Simulation summary

Crystal, Symmetry, Case, Method, Remark, Result
tetragonal Zn₄RuHf₅, "P4/mmm, no. 123", "Nb_{Hf} center (site 1 of 3), 1/20 substitution", r2SCAN+rVV10, doubtful, substitution energy E_sub 0.54 eV
PdRh, -, "(0001) surface slab, ~9 Å thick ({0001} of the parent hexagonal lattice)", HSE06 hybrid DFT, -, "near-Fermi-level density of states (DOS, window half-width ≈ 0.2 eV) 0.709 states/eV per atom"
Zr3N2, R3m, -, r2SCAN meta-GGA, -, formation energy -1.52 eV per atom
La3Pd2NiSn3, P-62m, "(10-10) surface, 6.6 Å film", r2SCAN meta-GGA, -, work function φ 2.59 eV
monoclinic Pt₄S₅Te₃, "Pm, no. 6", "two-dimensional (2D) nanosheet, 1-layer-thick film", r2SCAN+D3(BJ)-ATM+SOC, -, calculated E_g (direct) 1.000 eV
trigonal Zn₂Au₂LaBa, "P3̄m1, no. 164", "In_{Zn} center, 1/8 substitution", r2SCAN meta-GGA, -, "near-Fermi-level density of states (DOS, window half-width ≈ 0.4 eV) 0.710 states/eV per atom"
(101)-oriented MoSi2-type AlAu₂ surface, "I4/mmm, no. 139", film thickness 12.4 Å, DFT (PBEsol), -, "near-Fermi-level density of states (DOS, window half-width ≈ 0.2 eV) 0.258 states/eV per atom"
trigonal Pt₂TiSe₃Te₃, "P3m1, no. 156", "Cl_{Te} center (site 3 of 3), 1/12 substitution", optPBE-vdW, -, "near-Fermi-level density of states (DOS, window half-width ≈ 0.4 eV) 0.483 states/eV per atom; spin polarization near the Fermi level 20.17 %; total spin magnetic moment of the cell 1.309 Bohr magnetons; maximum site-projected spin moment 0.349 Bohr magnetons"
monoclinic AlGa₃P₂Sb₂, "Pm, no. 6", "neutral V_{Sb} center (next to 1 Al and 3 Ga), 32-atom simulation cell, with respect to the elemental phases", DFT-LDA, doubtful: it includes the strain energy of another functional's geometry, energy of formation 2.78 eV
SnFe₃Ge, -, "(101̄1) surface slab, thickness ≈ 8 Å, indices referred to the ordered cell, Co substituted for the outermost Fe", HSE06 hybrid DFT, -, calculated band gap 0.00 eV
monoclinic Sn₂Au₂Pd, "C2/c, no. 15", -, PET-OMat-S (machine-learned potential), -, Voigt–Reuss–Hill shear modulus 17.13 GPa; isotropic Young's modulus in the Voigt–Reuss–Hill (VRH) scheme 48.34 GPa; ν_H 0.411; longitudinal acoustic velocity (polycrystalline average) 3.082 km s⁻¹; shear sound speed (polycrystalline) 1.198 km s⁻¹; Θ_D (elastic) 147.7 K
cubic ZnCoRhMn, "F4̄3m, no. 216", -, DFT (PBEsol), -, compression modulus 210 GPa
tetragonal Pt₃CoFe₂, "P4/mmm, no. 123", -, DFT (PBEsol), -, "near-Fermi-level density of states (DOS, window half-width ≈ 0.4 eV) 0.924 states/eV per atom; spin polarization near the Fermi level -40.01 %; maximum site-projected spin moment 2.852 Bohr magnetons"
sodium titanium disulfide (NaTiS₂), -, "(112̄0) surface slab, approximately 10 Å thick, with Ag on the outermost Na sites", DFT-LDA, -, work function φ 4.81 eV
hexagonal AlZn₃Ca₂, "P6₃/mmc, no. 194", -, HSE06 hybrid DFT, -, calculated band gap 0.00 eV
rutile tin dioxide, -, "Au_{Sn} center, 1/8 substitution", r2SCAN meta-GGA, -, "lattice parameter a 4.797 Å; cell parameter along the c axis 3.193 Å; doped-site bond distance d_avg, averaged over the 6 nearest neighbours 2.078 Å; atomic volume change ΔΩ/Ω_0 0.823 %"
trigonal diniobium carbide (Nb₂C), "P3̄m1, no. 164", "(101̄0)-oriented surface, film thickness 5.4 Å", DFT (PBEsol), -, work function φ 3.47 eV
monoclinic PtHf₃S₈, "P2/m, no. 10", "two-dimensional (2D) nanosheet, 1-layer-thick film", r2SCAN+D3(BJ), -, mean nearest-neighbour (NN) spacing 2.489 Å; vertical height h between the lowest and highest atoms 3.036 Å; lattice parameter a 3.615 Å; length of lattice vector b 12.20 Å
monoclinic TaZrHfSi₆, "P2, no. 3", "Nb_{Ta} center, 1/4 substitution", TM, -, "near-Fermi-level density of states (DOS, window half-width ≈ 0.4 eV) 0.287 states/eV per atom"
(010)-oriented orthorhombic Cu₅PdY₆ surface, "Cmmm, no. 65", film thickness 21.8 Å, r2SCAN meta-GGA, -, calculated band gap 0.00 eV
eta2-AlCu, C2/m, "neutral Cu vacancy (site 2 of 3), 30-atom cell", r2SCAN meta-GGA, -, "near-Fermi-level density of states (DOS, window half-width ≈ 0.4 eV) 0.199 states/eV per atom"
(010)-oriented orthorhombic Co₅MoTi₆ surface, "Cmmm, no. 65", film thickness 12.5 Å, r2SCAN meta-GGA, -, work function φ 4.36 eV
(100)-oriented tetragonal Rh₂TbGe₂ surface, "I4/mmm, no. 139", film thickness 6.1 Å, DFT (PBEsol), -, total magnetic moment per atom 1.17 μB/atom
trigonal Sn₂In₃Au₄Sb, "P3m1, no. 156", "neutral Sn_{Au} center (next to 1 Au, 1 In and 6 Sn), 30-atom simulation cell, with respect to the elemental phases", DFT (PBEsol), -, energy of formation 0.81 eV